Computed values

Task: estimate the r²SCAN result for Ni2P2Sr (space group I4/mmm).
Answer: Im ε_inter at ħω = 0.5 eV 52, Im ε_inter at ħω = 0.75 eV 32, Im ε_inter at ħω = 1 eV 19, Im ε_inter at ħω = 1.25 eV 10, Im ε_inter at ħω = 1.5 eV 9.0 and Im ε_inter at ħω = 2 eV 4.5

Q: What does r²SCAN give for ZrNi4Zn8 (space group I4/mmm)?
A: The Im ε_inter at ħω = 3 eV is 13 and the Im ε_inter at ħω = 5 eV is 7.3.